Calculated properties

At the r²SCAN level, the lanthanum palladium copper phosphide LaPdCuP2 (space group I-4m2) shows a bulk resistivity times mean free path along the axis where the product is largest of 27.2 ×10⁻¹⁶ Ω m².
At the r²SCAN level, Y2Pt7Al12 intermetallic (space group P-6) shows a bulk resistivity times mean free path along the axis where the product is largest of 65.6 ×10⁻¹⁶ Ω m².
At the r²SCAN level, Mg3RhAu2Ga3 intermetallic (space group P-62m) shows a bulk resistivity times mean free path along the axis where the product is largest of 17.4 ×10⁻¹⁶ Ω m².
According to r²SCAN, MnIr3 intermetallic (space group Cmmm) has a bulk resistivity times mean free path along the axis where the product is largest of 9.75 ×10⁻¹⁶ Ω m².
At the r²SCAN+rVV10 level, LaMg2Bi2 intermetallic (space group P-3m1) shows a bulk resistivity times mean free path along the axis where the product is largest of 163 ×10⁻¹⁶ Ω m².
According to r²SCAN, the calcium nickel silver germanide CaNiAgGe2 (space group I-4m2) has a bulk resistivity times mean free path along the axis where the product is largest of 12.7 ×10⁻¹⁶ Ω m².
According to r²SCAN, the lanthanum osmium boride LaOs4B4 (space group P4_2/n) has a bulk resistivity times mean free path along the axis where the product is largest of 23.9 ×10⁻¹⁶ Ω m².
At the r²SCAN level, CaAg4In2 intermetallic (space group R-3m) shows a bulk resistivity times mean free path along the axis where the product is largest of 17.3 ×10⁻¹⁶ Ω m².
According to r²SCAN, the magnesium platinum aluminum germanide Mg3PtAl3Ge2 (space group P-62m) has a bulk resistivity times mean free path along the axis where the product is largest of 28.2 ×10⁻¹⁶ Ω m².
At the r²SCAN level, CaAgZn10 intermetallic (space group Pmmm) shows a bulk resistivity times mean free path along the axis where the product is largest of 15.8 ×10⁻¹⁶ Ω m².
According to r²SCAN+rVV10, the indium selenide In3Se (space group Cmmm) has a bulk resistivity times mean free path along the axis where the product is largest of 18.0 ×10⁻¹⁶ Ω m².
At the r²SCAN level, CuInGa5 intermetallic (space group P4/mmm) shows a bulk resistivity times mean free path along the axis where the product is largest of 8.67 ×10⁻¹⁶ Ω m².